Calculated properties

Q: What does DFT-r2SCAN give for the magnesium cadmium zinc selenide MgCd<sub>2</sub>Zn<sub>3</sub>Se<sub>6</sub> [P3m1, trigonal]?
A: The unit-cell edge length a is 4.135 Å and the cell parameter along the c axis is 20.51 Å.

Q: What does SG4 give for the point defect Ag<sub>Au</sub> in Au-Bi compound Au<sub>2</sub>Bi<sub>3</sub> [P6<sub>3</sub>/mmc, hexagonal] (1 of 12 replaced)?
A: The DOS within ~0.4 eV of E<sub>F</sub> is 0.391 states/eV per atom.

Task: estimate the HSE12s result for a slab model of the (110) surface of Zr-Ta-Ru compound ZrTaRu (ca. 11 Å thick, outermost ruthenium exchanged for cobalt).
Answer: theoretical bandgap energy 0.00 eV

Q: What does DFT-r2SCAN give for the Mg-Ta-Pd compound MgTa<sub>2</sub>Pd<sub>9</sub> [P4/mmm, tetragonal]?
A: The DOS within ~0.4 eV of E<sub>F</sub> is 0.465 states/eV per atom.

Task: estimate the DFT-r2SCAN result for Sr2Ag2PBi [P3m1].
Answer: DOS within ~0.4 eV of E<sub>F</sub> 0.078 states/eV per atom

Task: estimate the HISS result for the manganese vanadium zirconium oxide MnV<sub>2</sub>ZrO<sub>6</sub> [R3, rhombohedral] (remark: doubtful).
Answer: theoretical largest spacing between adjacent energy levels near the Fermi level 3.593 eV

Task: estimate the TPSSh result for the point defect Cu<sub>Al</sub> in Al<sub>2</sub>MgO<sub>4</sub> spinel (1 of 16 replaced).
Answer: theoretical largest spacing between adjacent energy levels near the Fermi level 3.513 eV, theoretical electronic gap between occupied and empty levels 2.363 eV, net μ<sub>spin</sub> per cell 2 μB and maximum atom-resolved spin moment 0.956 μB

Q: What does r²SCAN+SOC give for a (010)-oriented surface of lanthanum platinum copper germanide La<sub>2</sub>PtCuGe<sub>4</sub> [Amm2, orthorhombic] (10.9 Å slab)?
A: The DOS within ~0.2 eV of E<sub>F</sub> is 0.422 states/eV per atom.